{"formula": "In2Ga2Al3Sb7", "sg": "Cm, monoclinic", "xc": "DFT (PBEsol)", "remark": "doubtful: it relaxed to a cell whose proportions differ from the given one's by over 8%", "calculated HOMO-LUMO energy gap ΔE_HL [eV]": 0.041}
{"formula": "t-tellurium", "case": "substitutional bismuth (BiTe), 1 of 27 replaced", "xc": "DFT-LDA", "calculated HOMO-LUMO energy gap ΔE_HL [eV]": 0.000}
{"formula": "MgZn2O3", "sg": "Pmm2, orthorhombic", "case": "nitrogen substitutional on oxygen (NO) (site 4 of 4), 1 of 24 replaced", "xc": "r2SCAN meta-GGA", "calculated HOMO-LUMO energy gap ΔE_HL [eV]": 0.859}
{"formula": "YSc2In2N5", "sg": "Immm", "case": "Si substituting for N (next to 2 In and 4 Sc), 10% Si", "xc": "DFT (PBE)", "calculated HOMO-LUMO energy gap ΔE_HL [eV]": 0.000}
{"formula": "ordered Si0.5Sn0.5", "sg": "P3m1, trigonal", "case": "neutral silicon on the tin site (SiSn), 36-atom supercell", "xc": "DFT (PBEsol)", "calculated HOMO-LUMO energy gap ΔE_HL [eV]": 0.000}
{"formula": "CuAu-ordered InGaSb2", "sg": "P-4m2", "case": "neutral Ga vacancy, 32-atom cell", "xc": "PBE+D3(BJ)", "calculated HOMO-LUMO energy gap ΔE_HL [eV]": 0.000}
{"formula": "rutile germanium(IV) oxide", "case": "arsenic substitutional on oxygen (AsO), 1 of 16 replaced", "xc": "HSE06@PBE", "calculated HOMO-LUMO energy gap ΔE_HL [eV]": 1.297, "total spin magnetic moment of the cell [Bohr magnetons]": 1, "largest local spin magnetic moment μ_spin [Bohr magnetons]": 0.270}
{"formula": "In5Ga2AlSb8", "sg": "Amm2, orthorhombic", "case": "neutral lithium interstitial (Li_{i}), 32-atom supercell", "xc": "PBEsol+D3(BJ)", "calculated HOMO-LUMO energy gap ΔE_HL [eV]": 0.000}